Task: estimate the PBE+D3(BJ) result for trigonal ZrSnTe4 (P3m1) (+1.6% equibiaxial strain in (0001)).
Answer: lattice constant a 4.067 Å, lattice constant c 12.92 Å, density 6.460 g/cm³, mean distance to the nearest neighbour 2.933 Å, shortest distance from Te to its first shell of neighbours 2.918 Å and longest distance from Te to its first shell of neighbours 2.956 Å

Task: estimate the PET-OMat-S (machine-learned potential) result for orthorhombic SmLaRh2Cu2 (Imm2).
Answer: volume 18.2 Å³/atom

Q: What does rev-vdW-DF2 give for zircon (ZrSiO4) (+3% biaxial strain in (100), no Poisson relaxation)?
A: The calculated band gap is 4.13 eV.
Experiment gives unstrained ZrSiO4 (body-centred tetragonal, I41/amd) a band gap of 6.5 eV (approximate experimental value).

Q: What does GFN1-xTB (tight binding) give for monoclinic ZrSi5N8 (Pm)?
A: The transverse speed of sound in a polycrystal is 3.932 km/s and the elastic Debye temperature is 574.4 K.

Q: What does DFT-PBEsol give for tetragonal IrCoAl2 (I4/mmm)?
A: The density is 10.12 g/cm³, the mean distance to the nearest neighbour is 2.530 Å, the lattice constant a is 4.131 Å, the lattice constant c is 11.74 Å and the mean distance from the Ir site to its 8 nearest neighbours is 2.533 Å.

Task: estimate the DFT-PBE result for Zr2V3Ni (R-3m).
Answer: density of states within about 0.2 eV of the Fermi level 1.139 states/eV per atom

Task: estimate the PET-OMat-S (machine-learned potential) result for orthorhombic FeAg3 (Pmm2).
Answer: volume 16.5 Å³/atom

Task: estimate the HSE06@PBE result for monoclinic SnWO5 (Pm) (+3.6% [001] uniaxial strain, lateral dimensions fixed).
Answer: calculated smallest direct gap 2.791 eV